1. amorphous oxide with a metal composition of In:Ga:Zn = 3:2:1, 24 Ga atoms, sample 6, generated by quenching, no defect introduced: LAK on r2SCAN geometries (remark: such values missed their lab check; a learned potential made the glass) ⁷¹Ga C_Q magnitude averaged over all sites 16.0 MHz, mean abs(C_Q) of ⁷¹Ga (18 sites, Ga–O CN = 4) 15.9 MHz, mean abs(C_Q) of ⁷¹Ga (5 sites, Ga–O CN = 5) 14.3 MHz